DFT results

F_O in amorphous In-Ga-Zn-O (In:Ga:Zn = 3:1:1), per-site values, averaged by HISS (remark: a learned potential made the glass; not checked against measurements; some sites trap no further electrons; some of its traps are shallow in r2SCAN, and may ionise in a larger cell) -> transition level ε(+1/−1) measured down from the CBM -0.84 eV
the reaction Sc(MeCp)* → Sc(cyclo[C(CH2)CHCHCHCH])* + H* on Al/Sc-terminated Al3Sc(111) by optB88-vdW//rev-vdW-DF2 (remark: this method puts whole depositions too far uphill) -> energy change of the surface reaction, each species adsorbed on its own 0.23 eV
gas-phase ligand exchange RhCp(CO)2 + Al(CH3)3 → Rh(CH3)(CO)2 + Al(CH3)2Cp by ωB97M-V//ωB97X-D3(BJ) -> κ_Eck at 100 °C for the highest-lying TS 1, κ_Eck at 200 °C for the highest-lying TS 1, κ_Eck at 300 °C for the highest-lying TS 1, κ_Eck at 400 °C for the highest-lying TS 1
polar orthorhombic (Pca21) HfO2 with Si on 3.12% of the cation sites, stress-free, one quasi-random Hf31SiO64 cell by r2SCAN+rVV10 -> crystal volume per cation-sublattice site 33.00 Å3, average polar anion displacement relative to the fluorite structure 0.261 angstrom